First-principles data

At the HSE06 level, InGaAl2N3P in Pm shows an energy of formation of -0.45 eV per atom. At the optB88-vdW level, Sc4GaB3O12 in P-1 (remark: doubtful: it includes the strain energy of another functional's geometry) shows an energy of formation of -2.89 eV per atom. At the PBEsol level, Mg2SeTe in P4/mmm shows an energy of formation of -0.99 eV per atom. According to r²SCAN+D3(BJ), HfMoCN in Pmn2_1 has an energy of formation of -0.67 eV per atom.